* Mg3CuGa3Ge2 (P-62m, no. 189): DFT-r2SCAN Cu NQCC (absolute value) 0.650 MHz, position of the highest-frequency peak in the copper NQR spectrum 0.325 MHz, Ga-site Vzz -3.50 ×10²¹ V/m², (Vxx − Vyy)/Vzz at the Ga site 0.34, Ga NQCC (absolute value) 14.5 MHz, position of the highest-frequency peak in the gallium NQR spectrum 7.37 MHz
* Ca3Pd2Ag3 (P-62m, no. 189): DFT-r2SCAN Pd NQCC (absolute value) 166 MHz, position of the highest-frequency peak in the palladium NQR spectrum 49.7 MHz, Ag-site Vzz 11.4 ×10²¹ V/m², (Vxx − Vyy)/Vzz at the Ag site 0.54
* Cs2Zn3ScF12 (R-3m, no. 166): DFT-r2SCAN Zn NQCC (absolute value) 10.7 MHz, position of the highest-frequency peak in the zinc NQR spectrum 3.20 MHz, Sc-site Vzz 1.11 ×10²¹ V/m², (Vxx − Vyy)/Vzz at the Sc site 0.00, Sc NQCC (absolute value) 5.88 MHz, position of the highest-frequency peak in the scandium NQR spectrum 1.26 MHz
* MgCu6Al2 (C2/c): DFT-r2SCAN Al NQCC (absolute value) 1.45 MHz, position of the highest-frequency peak in the aluminum NQR spectrum 0.390 MHz
* Sr2Pt4ZnGe3 (P-4m2, no. 115): DFT-r2SCAN Zn NQCC (absolute value) 9.31 MHz, position of the highest-frequency peak in the zinc NQR spectrum 2.79 MHz
* Nb2Co3Ga (P6_3/mmc, no. 194): DFT-r2SCAN Co NQCC (absolute value) 23.2 MHz, position of the highest-frequency peak in the cobalt NQR spectrum 4.97 MHz, Ga-site Vzz -0.29 ×10²¹ V/m², (Vxx − Vyy)/Vzz at the Ga site 0.00, Ga NQCC (absolute value) 1.20 MHz, position of the highest-frequency peak in the gallium NQR spectrum 0.599 MHz
* Mg2CoRhAs2 (Ibam, no. 72): DFT-r2SCAN As NQCC (absolute value) 68.1 MHz, position of the highest-frequency peak in the arsenic NQR spectrum 34.3 MHz
* KIrH2Cl8 (P-1, no. 2): r2SCAN+rVV10 H NQCC (absolute value) 0.142 MHz, position of the highest-frequency peak in the hydrogen NQR spectrum 0.107 MHz